[DFT-LDA] CaInAlS4 (space group Cmcm) (remark: doubtful): directional harmonic mean hole mass ⟨1/mh*⟩⁻¹ = 1.368 m₀
[SG4] GaAl4N2P3 (space group I-4m2) (remark: without LO-TO splitting): highest phonon wavenumber at q = 0 (without LO–TO splitting) = 573 1/cm
[DFT (PBEsol)] KRb2TeF (space group P4/mmm): softest optical mode frequency at q = 0 (negative if unstable) = 50.99 1/cm, one-third of the trace of the high-frequency dielectric tensor = 3.835, directionally averaged long-wavelength refractive index = 1.958, birefringence Δn (ne − no) = -0.003
[HSE06 hybrid DFT] AuAgTe₂ (space group C2/m): computed band gap Eg = 0.0 eV